First-principles data

Sr3Mg2Au4Ga2 (P-3m1), V_Sr^{0} (next to 6 Au and 6 Ga), 44-atom supercell, referenced to the pure elements; r2SCAN; E_form: 3.2 eV
Hf3Ta4C7 (Cm), N_C (site 6 of 7), 1/21 substitution; rMS-RPBEl (remark: doubtful: it includes the strain energy of another functional's geometry); substitution energy E_sub: -1.0 eV
Ag4TeO4S (P213), Se substituting for S, 1 in 4; HSE06; substitution energy E_sub: 3.3 eV
rubidium nickel tribromide (RbNiBr3) (P6_3/mmc), (10-10)-oriented surface, 6.3 Å thick; optPBE-vdW (remark: not the ground state); total magnetic moment per atom: 0.4 μ_B/atom
Mg2Y3Sc, (101) film, about 14 Å thick ({301} on the underlying tetragonal axes); BLYP; DOS within ~0.2 eV of E_F: 1.465 states/eV per atom
Pt4AuCu (P4/mmm); vdW-DF3-opt1; DOS within ~0.2 eV of E_F: 1.250 states/eV per atom
(010) Ni3Sb2As2 surface (P2_1/c), 12.7 Å thick; r2SCAN+rVV10; theoretical band-gap energy: 0.0 eV
Hf2Zr5C3N4 (Cm), neutral Zr vacancy (site 1 of 5), 42-atom cell, from the pure elements; PET-MAD-S 1.6 (machine-learned potential); E_form: 7.9 eV
Fr3Y2LuS6 (C2/m); HISS; hole effective mass (harmonic mean over directions): 0.678 m_0; Hill-averaged shear modulus G_H: 28.69 GPa; modulus of elasticity (Hill average): 71.56 GPa; highest Γ-point phonon frequency of the simulation cell: 280.3 cm-1; energy of mixing ΔE_mix (reference states: FrLuS2 and FrYS2, both in space group R-3m): 0.618 meV/atom; isotropic Poisson ratio (VRH): 0.247
Fe4TiSi3 (P4/mmm); mBEEF; theoretical width of the largest electronic gap close to E_F: 0.377 eV; theoretical HOMO-LUMO energy gap ΔE_HL: 0.377 eV
Al7As6Sb (R3m); AM05; theoretical width of the largest electronic gap close to E_F: 0.547 eV; theoretical HOMO-LUMO energy gap ΔE_HL: 0.547 eV
(11-20) IrCo2Pt surface (R-3m), 7.9 Å thick; HSE06; DOS within ~0.2 eV of E_F: 0.217 states/eV per atom; spin polarisation near the Fermi level: 7.85 %; largest local magnetic moment (spin contribution): 2.366 Bohr magnetons